First-principles data

Calculations on Ag substituting for Al at the Σ5 (310)[001] symmetric tilt grain boundary in CsCl-type RuAl (substituting on the most open Al site, one solute atom per 0.84 nm²) with r²SCAN (remark: not checked against measurements) yield a segregation energy from a substitutional site in bulk RuAl (negative if bound) of -1.67 eV.